{"compound": "MgMn6As4", "space_group": "P-6m2, no. 187", "method": "r²SCAN", "electric field gradient (EFG) Vzz at magnesium nuclei [×10²¹ V/m²]": -0.09, "quadrupole asymmetry parameter for magnesium": 0.84, "size of the Mg NMR quadrupolar coupling CQ [MHz]": 0.443, "Mg NQR frequency ν_NQR (highest line) [MHz]": 0.120}